Calculated properties

Q: What does LDA give for a (112̄0)-cut slab of tungsten mononitride (about 7 Å thick, with Cr for the outermost W)?
A: The density of states within about 0.2 eV of the Fermi level is 0.566 states/eV per atom, the spin polarisation near the Fermi level is 38.65 % and the largest spin moment on one atom is 2.173 μB.

Task: estimate the PBE+D3(BJ) result for a freestanding sheet of TiMoSe₄ (Pmma, #51) (2 layers).
Answer: density of states within about 0.2 eV of the Fermi level 0.551 states/eV per atom

Q: What does PBE give for the (100) surface of Ti2GeSi3 (C2) (6.4 Å film)?
A: The density of states within about 0.2 eV of the Fermi level is 0.660 states/eV per atom.

Q: What does LDA give for a hcp yttrium(101̄0) slab (15.6 Å film)?
A: The density of states within about 0.2 eV of the Fermi level is 1.940 states/eV per atom.

Q: What does LDA (VWN) give for a (001)-cut slab of NiFe (about 9 Å thick ({10-10} on the underlying hexagonal axes), with Mn for the outermost Fe)?
A: The density of states within about 0.2 eV of the Fermi level is 1.166 states/eV per atom, the spin polarisation near the Fermi level is -27.65 % and the largest spin moment on one atom is 3.134 μB.

Task: estimate the rev-vdW-DF2 result for HfSTe (P3m1, #156).
Answer: density of states within about 0.2 eV of the Fermi level 0.165 states/eV per atom

Task: estimate the LDA (VWN) result for indium (Im3̄m, #229).
Answer: density of states within about 0.2 eV of the Fermi level 0.471 states/eV per atom and mean Fermi velocity 14.39 10⁵ m/s

Q: What does LDA give for palladium bromide (R3̄m, #166)?
A: The density of states within about 0.2 eV of the Fermi level is 1.600 states/eV per atom and the mean Fermi velocity is 2.385 10⁵ m/s.

Task: estimate the PBE result for an Y₂AlSi₂(100) slab (Immm, #71) (8.2 Å film) (remark: doubtful).
Answer: density of states within about 0.2 eV of the Fermi level 0.741 states/eV per atom

Task: estimate the PBEsol result for a WAlAs(110) slab (I4mm, #107) (9.3 Å film).
Answer: density of states within about 0.2 eV of the Fermi level 0.617 states/eV per atom

Task: estimate the PBE result for a PdNiSi₂(100) slab (Pmn2₁, #31) (6.8 Å film) (remark: doubtful).
Answer: density of states within about 0.2 eV of the Fermi level 0.440 states/eV per atom

Q: What does PBEsol give for a WC-type tantalum nitride(112̄0) slab (4.4 Å film)?
A: The density of states within about 0.2 eV of the Fermi level is 0.999 states/eV per atom.

Task: estimate the rev-vdW-DF2 result for a freestanding sheet of TaTi₂Se₆ (C2/m, #12) (1 layer).
Answer: density of states within about 0.2 eV of the Fermi level 0.460 states/eV per atom

Q: What does PBEsol give for a hR6-calcium disilicide(112̄0) slab (3.8 Å film)?
A: The density of states within about 0.2 eV of the Fermi level is 0.471 states/eV per atom.

Q: What does LDA give for a PdAu₂(001) slab (Cmcm, #63) (8.2 Å film) (remark: doubtful)?
A: The density of states within about 0.2 eV of the Fermi level is 0.381 states/eV per atom.

Q: What does r²SCAN give for the (10-10) surface of NbMo2 (P-3m1) (15.5 Å film)?
A: The density of states within about 0.2 eV of the Fermi level is 0.672 states/eV per atom.

Task: estimate the revPBE result for RhPbBi (Ima2, #46).
Answer: density of states within about 0.2 eV of the Fermi level 0.573 states/eV per atom

Task: estimate the PBEsol result for a beta-iron monoboride(001) slab (Pnma, #62) (4.0 Å film).
Answer: density of states within about 0.2 eV of the Fermi level 0.401 states/eV per atom, spin polarisation near the Fermi level -34.32 % and largest spin moment on one atom 2.298 μB

Q: What does r²SCAN give for a Ti₃NbCN₃(112̄0) slab (R3m, #160) (7.6 Å film)?
A: The density of states within about 0.2 eV of the Fermi level is 0.464 states/eV per atom.

Task: estimate the PBEsol result for the (100) surface of VWN2 (Imm2) (5.6 Å film).
Answer: density of states within about 0.2 eV of the Fermi level 0.698 states/eV per atom

Q: What does WC give for the (110) surface of TiAu4 (I4/m) (13.7 Å film)?
A: The density of states within about 0.2 eV of the Fermi level is 0.546 states/eV per atom.

Q: What does PBEsol give for a zirconium dodecaboride(001) slab (Fm3̄m, #225) (3.7 Å film)?
A: The density of states within about 0.2 eV of the Fermi level is 0.497 states/eV per atom.

Task: estimate the vdW-DF2 result for a molybdenum diphosphide(010) slab (Cmc2₁, #36) (16.7 Å film).
Answer: density of states within about 0.2 eV of the Fermi level 0.244 states/eV per atom

Q: What does PW91 give for a RuRh(112̄0) slab (R3̄m, #166) (4.0 Å film)?
A: The density of states within about 0.2 eV of the Fermi level is 1.495 states/eV per atom.